Computed values

Crystal, Symmetry, Case, Functional, net spin magnetisation per cell [μ_B], Largest local magnetic moment (spin contribution) [μ_B]
ferroelectric orthorhombic HfO₂, -, "W_Hf defect, 1 in 8", GGA-PBEsol, 2, 1.005
ordered Cd₀.₅Zn₀.₅O, I4̄2d, "neutral V_Zn defect, 32-atom cell", r2SCAN+D3(BJ)-ATM, 1.93, 0.332